DFT results

- CCHCHC* → 2 CHC* on Al/Ni-terminated NiAl(110): harmonic transition-state theory on rev-vdW-DF2 (remark: this method missed its lab check on barriers) log10 k_fwd (s⁻¹) at 200 °C -1.5, log10 k_fwd (s⁻¹) at 300 °C 1.1, log10 k_fwd (s⁻¹) at 400 °C 2.8, log₁₀(k_−1/s⁻¹), reverse step, per site with θ = 1 for each reacting adsorbate, T = 300 °C 3.6